RPBE run on B20 AuBe (001), 4.7 Å thick film finished: density of states within about 0.2 eV of the Fermi level = 0.288 states/eV per atom
RPBE run on monoclinic Ag₂CuSn (010) (space group P2₁/m, #11), 9.1 Å thick film finished: density of states within about 0.2 eV of the Fermi level = 0.261 states/eV per atom